{"formula": "KMo2O5", "sg": "C2/m", "xc": "r²SCAN", "shear modulus [GPa]": 61, "Young's modulus [GPa]": 155}
{"formula": "monoclinic Hf3ScCuGe4Se12", "sg": "P21", "xc": "r2SCAN+D4", "shear modulus [GPa]": 17, "Young's modulus [GPa]": 43}
{"formula": "tetragonal HfBa2O4", "sg": "I4/mmm", "xc": "GGA-PBEsol", "shear modulus [GPa]": 62, "Young's modulus [GPa]": 158}
{"formula": "triclinic PbSn3S4O16F8", "sg": "P1", "xc": "r2SCAN+rVV10", "shear modulus [GPa]": 33, "Young's modulus [GPa]": 81}
{"formula": "monoclinic MoVAgTeO8", "sg": "C2", "xc": "r²SCAN", "shear modulus [GPa]": 23, "Young's modulus [GPa]": 59}
{"formula": "OsAs4", "sg": "P21/c", "xc": "r2SCAN+rVV10", "shear modulus [GPa]": 86, "Young's modulus [GPa]": 212}
{"formula": "cubic BeLiSb", "sg": "F-43m", "xc": "r2SCAN+rVV10", "shear modulus [GPa]": 56, "Young's modulus [GPa]": 128}
{"formula": "tetragonal Re10Ta24BaGe4", "sg": "P4/mmm", "xc": "r2SCAN+rVV10", "shear modulus [GPa]": 79, "Young's modulus [GPa]": 207}
{"formula": "strontium dicarbide-II", "sg": "C2/c", "xc": "r²SCAN", "shear modulus [GPa]": 16, "Young's modulus [GPa]": 43}
{"formula": "HgScInSnS6", "sg": "P2/c", "xc": "r2SCAN+rVV10", "shear modulus [GPa]": 22, "Young's modulus [GPa]": 57}
{"formula": "CuGaCl4", "sg": "P-42c", "xc": "r2SCAN+rVV10", "shear modulus [GPa]": 9, "Young's modulus [GPa]": 24}
{"formula": "monoclinic molybdenum dioxide", "sg": "P21/c", "xc": "r²SCAN", "shear modulus [GPa]": 133, "Young's modulus [GPa]": 344}
{"formula": "tetragonal Sn4Pt8Hf7Sb4", "sg": "I-4m2", "xc": "r2SCAN+rVV10", "shear modulus [GPa]": 62, "Young's modulus [GPa]": 163}
{"formula": "rhombohedral HfMgSe3", "sg": "R-3", "xc": "r²SCAN", "shear modulus [GPa]": 31, "Young's modulus [GPa]": 81}
{"formula": "MoPd2", "sg": "P63/mmc", "xc": "r²SCAN", "shear modulus [GPa]": 39, "Young's modulus [GPa]": 109}
{"formula": "hexagonal AlFe3Te2", "sg": "P63/mmc", "xc": "r²SCAN", "shear modulus [GPa]": 16, "Young's modulus [GPa]": 40}
{"formula": "tetragonal Cu2AgPSe4", "sg": "I-42m", "xc": "r²SCAN", "shear modulus [GPa]": 20, "Young's modulus [GPa]": 54}
{"formula": "MoTeSe", "sg": "Pnnm", "xc": "r²SCAN", "shear modulus [GPa]": 22, "Young's modulus [GPa]": 52}
{"formula": "CsPr3Ru6Ir2Si6As2", "sg": "P-4m2", "xc": "r²SCAN", "shear modulus [GPa]": 60, "Young's modulus [GPa]": 149}
{"formula": "marcasite-type iron diselenide", "xc": "r2SCAN+rVV10", "shear modulus [GPa]": 105, "Young's modulus [GPa]": 248}
{"formula": "triclinic IrRhBi2Ba4O10", "sg": "P-1", "xc": "r²SCAN", "shear modulus [GPa]": 39, "Young's modulus [GPa]": 102}
{"formula": "rhombohedral Zr2Sc7NaN10", "sg": "R3m", "xc": "DFT-LDA", "shear modulus [GPa]": 110, "Young's modulus [GPa]": 278}
{"formula": "orthorhombic cesium lead trichloride", "sg": "Pnma", "xc": "r2SCAN+rVV10", "shear modulus [GPa]": 8, "Young's modulus [GPa]": 21, "experimental value": "CsPbCl3 (cubic perovskite, Pm-3m): shear modulus = 5.67 GPa (single crystal, 323 K, isotropic Hill average from single-crystal elastic constants, ultrasonic pulse)"}
{"formula": "tetragonal Sn6Pt2Ni", "sg": "P4bm", "xc": "r²SCAN", "shear modulus [GPa]": 34, "Young's modulus [GPa]": 92}